Simulation summary

Task: estimate the rev-vdW-DF2 result for few-layer WS2 (N = 3) with an AbA-BcB-CaC stacking pattern (stacking notation starts at the bottom, capitals mark anions) (remark: not checked against measurements).
Answer: Δz between the facing atomic planes of layers 1 and 2 (bottom layer = 1) 3.051 Å and Δz between the facing atomic planes of layers 2 and 3 (bottom layer = 1) 3.051 Å

Task: estimate the r2SCAN+rVV10 result for a 5-layer stack of WSe2 in AbA CaC BcB CbC BaB stacking (stacking notation starts at the bottom, capitals mark anions).
Answer: Δz between the facing atomic planes of layers 1 and 2 (bottom layer = 1) 3.278 Å, Δz between the facing atomic planes of layers 2 and 3 (bottom layer = 1) 3.271 Å, Δz between the facing atomic planes of layers 3 and 4 (bottom layer = 1) 3.259 Å and Δz between the facing atomic planes of layers 4 and 5 (bottom layer = 1) 3.279 Å

Task: estimate the optB86b-vdW result for 1L-MoS2/1L-WS2/1L-MoS2 (AbA BaB AbA) (bottom-up stacking notation, uppercase anions, strained into a commensurate 1×1 cell) (remark: not checked against measurements).
Answer: Δz between the facing atomic planes of layers 1 and 2 (bottom layer = 1) 3.065 Å and Δz between the facing atomic planes of layers 2 and 3 (bottom layer = 1) 3.065 Å

Q: What does rev-vdW-DF2 give for a stack of MoSe2, WSe2 and WSe2 (bottom to top) in AbA BcB CbC stacking (bottom-up stacking notation, uppercase anions, strained into a commensurate 1×1 cell) (remark: not checked against measurements)?
A: The Δz between the facing atomic planes of layers 1 and 2 (bottom layer = 1) is 3.171 Å and the Δz between the facing atomic planes of layers 2 and 3 (bottom layer = 1) is 3.175 Å.

Q: What does LDA give for a 4-layer stack of BN in Ab Bc Cb Bc stacking (stacking notation starts at the bottom, capitals mark anions) (remark: not checked against measurements)?
A: The Δz between the facing atomic planes of layers 1 and 2 (bottom layer = 1) is 3.228 Å, the Δz between the facing atomic planes of layers 2 and 3 (bottom layer = 1) is 3.253 Å and the Δz between the facing atomic planes of layers 3 and 4 (bottom layer = 1) is 3.247 Å.

Task: estimate the LDA result for a 4-layer stack of H-MoTe2 in AbA BcB CbC BcB stacking (sites lettered from the bottom, anions in capitals) (remark: not checked against measurements).
Answer: Δz between the facing atomic planes of layers 1 and 2 (bottom layer = 1) 3.335 Å, Δz between the facing atomic planes of layers 2 and 3 (bottom layer = 1) 3.291 Å and Δz between the facing atomic planes of layers 3 and 4 (bottom layer = 1) 3.285 Å

Q: What does rev-vdW-DF2 give for a stack of α-In2Se3-type In2S3 (fourfold side up), α-In2Se3-type In2S3 (fourfold side up) and α-In2Se3-type In2S3 (fourfold side down) (bottom to top) in AcBbA BaCcB CaAbC stacking (sites lettered from the bottom, anions in capitals) (remark: not checked against measurements; rough, as the gap is nearly or fully closed)?
A: The Δz between the facing atomic planes of layers 1 and 2 (bottom layer = 1) is 2.974 Å and the Δz between the facing atomic planes of layers 2 and 3 (bottom layer = 1) is 2.954 Å.

Task: estimate the optB86b-vdW result for a 3-layer stack of GaS in AbbA CaaC AbbA stacking (stacking notation starts at the bottom, capitals mark anions) (remark: not checked against measurements).
Answer: Δz between the facing atomic planes of layers 1 and 2 (bottom layer = 1) 3.126 Å and Δz between the facing atomic planes of layers 2 and 3 (bottom layer = 1) 3.126 Å

Q: What does rev-vdW-DF2 give for a 5-layer stack of InSe in AbbA BccB CaaC AbbA BccB stacking (stacking notation starts at the bottom, capitals mark anions) (remark: not checked against measurements)?
A: The Δz between the facing atomic planes of layers 1 and 2 (bottom layer = 1) is 3.010 Å, the Δz between the facing atomic planes of layers 2 and 3 (bottom layer = 1) is 3.007 Å, the Δz between the facing atomic planes of layers 3 and 4 (bottom layer = 1) is 3.007 Å and the Δz between the facing atomic planes of layers 4 and 5 (bottom layer = 1) is 3.011 Å.

Q: What does optB86b-vdW give for 4L MoS2 with the stacking sequence AbA-CaC-AcA-CaC (stacking notation starts at the bottom, capitals mark anions) (remark: not checked against measurements)?
A: The Δz between the facing atomic planes of layers 1 and 2 (bottom layer = 1) is 3.043 Å, the Δz between the facing atomic planes of layers 2 and 3 (bottom layer = 1) is 3.058 Å and the Δz between the facing atomic planes of layers 3 and 4 (bottom layer = 1) is 3.059 Å.

Task: estimate the LDA result for a 3-layer stack of GaSe in AbbA BaaB AbbA stacking (stacking notation starts at the bottom, capitals mark anions) (remark: not checked against measurements).
Answer: Δz between the facing atomic planes of layers 1 and 2 (bottom layer = 1) 3.140 Å and Δz between the facing atomic planes of layers 2 and 3 (bottom layer = 1) 3.140 Å

Q: What does LDA give for 4L-MoSe2 with the stacking sequence AbA-CaC-AbA-BaB (stacking notation starts at the bottom, capitals mark anions) (remark: not checked against measurements)?
A: The Δz between the facing atomic planes of layers 1 and 2 (bottom layer = 1) is 3.044 Å, the Δz between the facing atomic planes of layers 2 and 3 (bottom layer = 1) is 3.048 Å and the Δz between the facing atomic planes of layers 3 and 4 (bottom layer = 1) is 3.046 Å.

Task: estimate the optB86b-vdW result for a 3-layer stack of WSi2N4 in AbBcBbA BaAcAaB AbBcBbA stacking (stacking notation starts at the bottom, capitals mark anions) (remark: not checked against measurements).
Answer: Δz between the facing atomic planes of layers 1 and 2 (bottom layer = 1) 2.886 Å and Δz between the facing atomic planes of layers 2 and 3 (bottom layer = 1) 2.886 Å